Q: What does r2SCAN meta-GGA give for Zn2Ag5Sr5 (space group C2/m)?
A: The closest Ag–Zn contact distance is 2.66 Å, the shortest Ag–Ag bond length is 2.98 Å, the closest Sr–Ag contact distance is 3.26 Å and the closest Sr–Zn contact distance is 3.28 Å.

Task: estimate the r2SCAN meta-GGA result for Pt8Mn (space group I4/mmm).
Answer: shortest Pt–Pt bond length 2.73 Å and closest Mn–Pt contact distance 2.75 Å

Task: estimate the r2SCAN meta-GGA result for Ta4BP (space group P4/mcc).
Answer: closest Ta–B contact distance 2.44 Å and shortest P–P bond length 2.53 Å

Task: estimate the r2SCAN meta-GGA result for Ti2LiNa3O6 (space group C2/m).
Answer: closest Ti–O contact distance 1.97 Å, closest Li–O contact distance 2.15 Å and closest Na–O contact distance 2.25 Å

Q: What does r2SCAN meta-GGA give for GaAg5Sr6 (space group Immm)?
A: The closest Sr–Ga contact distance is 3.34 Å and the closest Sr–Ag contact distance is 3.36 Å.

Q: What does r2SCAN+U give for NiLaO3 (space group P4/mbm)?
A: The closest Ni–O contact distance is 1.93 Å and the closest La–O contact distance is 2.54 Å.

Q: What does r2SCAN meta-GGA give for SnZnNb4C2 (space group P-6m2)?
A: The closest Nb–C contact distance is 2.17 Å, the closest Nb–Zn contact distance is 2.86 Å and the closest Nb–Sn contact distance is 2.97 Å.

Task: estimate the r2SCAN+rVV10 result for Pt2ThKSb2 (space group P-3m1).
Answer: closest Pt–Sb contact distance 2.64 Å, closest Th–Pt contact distance 3.09 Å and closest K–Sb contact distance 3.55 Å

Q: What does r2SCAN+rVV10 give for TaPb2Na3Se6 (space group C2/m)?
A: The closest Ta–Se contact distance is 2.60 Å, the closest Na–Se contact distance is 2.90 Å and the closest Pb–Se contact distance is 2.99 Å.

Task: estimate the r2SCAN meta-GGA result for ZnY2Si3 (space group Imm2).
Answer: shortest Si–Si bond length 2.30 Å, closest Zn–Si contact distance 2.32 Å and closest Y–Si contact distance 3.02 Å

Task: estimate the r2SCAN meta-GGA result for ordered Zr0.2Ti0.8 (space group I4/m).
Answer: shortest Ti–Ti bond length 2.83 Å and closest Zr–Ti contact distance 2.99 Å

Q: What does r2SCAN meta-GGA give for PuNiBaS4 (space group P-1)?
A: The closest Ni–S contact distance is 2.19 Å, the closest Pu–S contact distance is 2.72 Å and the closest Ba–S contact distance is 3.04 Å.

Task: estimate the r2SCAN meta-GGA result for ZnY7 (space group P4/mmm).
Answer: closest Y–Zn contact distance 3.09 Å and shortest Y–Y bond length 3.51 Å

Task: estimate the r2SCAN meta-GGA result for InRh3La2 (space group R-3m).
Answer: closest Rh–In contact distance 2.67 Å and closest La–Rh contact distance 2.97 Å

Task: estimate the r2SCAN meta-GGA result for AlCr2V6 (space group C2/m).
Answer: shortest V–V bond length 2.49 Å, closest V–Cr contact distance 2.51 Å and closest V–Al contact distance 2.63 Å

Task: estimate the r2SCAN+U result for Ti5Mn3Ca3Sr5O24 (space group P1).
Answer: closest Mn–O contact distance 1.88 Å, closest Ti–O contact distance 1.91 Å, closest Ca–O contact distance 2.41 Å and closest Sr–O contact distance 2.48 Å